Simulation summary

According to r2SCAN, a neutral O vacancy (4-fold site) in BaCo2P2O8 [R-3] (52-atom cell) has an average outward displacement of the defect's nearest neighbors of -0.122 Å and a maximum host-atom displacement of 0.122 Å. At the r2SCAN level, a neutral Rh vacancy (site 5 of 5) in tetragonal AlCuRh14 [#123] (32-atom simulation cell) shows an average outward displacement of the defect's nearest neighbors of -0.031 Å and a maximum host-atom displacement of 0.070 Å.